Formula & Space group & Case & Method & Remark & Result \\
\hline
S24 Sc23 Se24 Tc1 & #1 & - & r2SCAN & - & E_f -1.6 eV/atom \\
Be2SnGeP4 & I-4 & - & HSE06 & - & atomic volume 19 Å3/atom \\
La1 Lu1 Te6 & #38 & - & r2SCAN+rVV10 & - & E_f -1.1 eV/atom \\
In1 Lu15 O16 Se8 & #8 & (10-1) slab & r2SCAN & - & surface energy per unit area 1.0 J m⁻² \\
Pd8C & Fm-3m & - & r2SCAN & - & crystal density 11.22 g cm⁻³; atomization energy per atom 4.43 eV/atom; Fermi-level density of states 0.613 per eV per atom \\
La2Bi & I4/mmm & - & r2SCAN & - & atomic volume 34 Å3/atom \\
C2 Er1 W1 & #62 & - & r2SCAN & - & crystal density 12.25 g cm⁻³; energy relative to the most stable decomposition products -5 meV/atom; Fermi-level density of states 0.28 per eV per atom \\
Mn5Si & C2/m & (310) surface & r2SCAN & - & surface energy per unit area 1.5 J m⁻² \\
Ba3 Mg2 O14 Si4 Sr1 & #8 & (001) slab & r2SCAN & - & E_vac − E_CBM (semilocal DFT) -1.89 eV; ionisation potential from a semi-local functional 3.34 eV \\
Ca5Ge3O11 & P-1 & (100) surface & r2SCAN+rVV10 & - & surface energy per unit area 1.0 J m⁻² \\
Co2 Y2 Zr1 & #71 & (013) slab & r2SCAN & - & work function 3.4 eV \\
Sr2SiO4 (distrontium silicate) & #62 & - & HSE06 & - & calculated band gap 5.2 eV \\
Y2AgCd & P4/mmm & - & RPBE & - & RPBE adsorption energy of O -2.662 eV \\
ordered Rb0.5K0.5Cl & #166 & (10-14) slab & r2SCAN & - & ionization potential 6.4 eV \\
Ni3 O6 Tl1 & #12 & - & r2SCAN & - & largest local moment 0.82 μ_B; μ_0M_s 0.00 T; magnetic energy difference ΔE = E_other − EFM (lowest-energy other order) -11 meV per magnetic atom \\
O2 Zr5 & #15 & (100) slab & the study of adsorption in HSE06+D4 (starting from r2SCAN's structures) & - & adsorption energy of hydrogen from HSE06 with the D4 dispersion correction -1.33 eV \\
Mg3HgTe4 & P-43m & interstitial Al & the study of a defect (r2SCAN+rVV10, against HSE06's band edges, with one trapped carrier's self-interaction removed) & - & defect formation energy (DFE) with EF at the center of the band gap, under defect-favoring growth conditions 1.79 eV; midgap interstitial formation energy E_form relative to the elemental phase 0.84 eV \\
CdC4N2H14Cl4 & #14 & (001) slab & r2SCAN+rVV10 & about 0.3 eV less on a face of like energy & E_vac − E_CBM (semilocal DFT) 3.28 eV; ionisation potential from a semi-local functional 7.37 eV \\
Ba1 Li1 P1 & #194 & - & HSE06 & - & calculated minimum direct band gap 1.68 eV; crystal density 3.82 g cm⁻³; energy relative to the most stable decomposition products -41 meV/atom \\
C16 Hf7 N32 Pb1 & #5 & - & r2SCANh & - & calculated band gap 2.4 eV \\
Al1 Bi15 Gd16 O48 & #146 & - & HSE06 & - & calculated band gap 3.8 eV \\
KTl7S8O24F8 & Cm & - & HSE06 & - & atomic volume 17 Å3/atom \\
Nb1 Ru3 Ta2 & #51 & (211) slab & r2SCAN & - & surface energy per unit area 2.4 J m⁻² \\
TaRu3H & Pm-3m & - & HSE06 & - & calculated band gap 0.0 eV \\
B2 Ir5 Mg2 Mn1 & #127 & (100) slab & RPBE & - & RPBE adsorption energy of H -0.85 eV; RPBE adsorption energy of N -0.20 eV; RPBE adsorption energy difference E_ads(H) − E_ads(N) -0.65 eV \\
O12 Rb2 Te3 Ti1 & #166 & - & a fit to the RPA's screening (on r2SCAN's bands) & - & reciprocal screening length 1.34 Å⁻¹ \\
Ca1 F6 Ni2 & #60 & (110) slab & r2SCAN & - & surface energy per unit area 0.7 J m⁻² \\
Sn5 Y3 & #43 & - & r2SCAN & - & calculated band gap 0.0 eV \\
Ni3 O4 & #65 & (201) slab & the study of adsorption in HSE06+D4 (starting from r2SCAN's structures) & - & adsorption energy E_ads of OH calculated using HSE06 with the D4 dispersion correction 1.791 eV \\
Cs3Zn2F7 & I4/mmm & - & r2SCAN & - & E_f -2.8 eV/atom \\
P2S3 (diphosphorus trisulfide) & #14 & - & HSE06 & - & calculated band gap 3.1 eV \\
CaTe (calcium monotelluride) & #194 & - & r2SCAN+rVV10 & - & elongation ratio of the Wulff shape 1; flatness of the Wulff construction 1.02; largest {hkl} Wulff area fraction 42 %; weighted surface energy of the Wulff shape 0.67 J m⁻²; formation energy E_f of 5 nm NPs -1.715 eV/atom; sphericity of the Wulff shape 0.95 \\